DFT results

monoclinic GeInRh8Sc4Zn2 (C2/m, No. 12) was studied in DFT (LDA) (remark: doubtful: it includes the strain energy of another functional's geometry), where its mixing energy relative to Sc2Rh4ZnIn and Sc2Rh4ZnGe in the R-3m structure equals -2.965 meV atom⁻¹.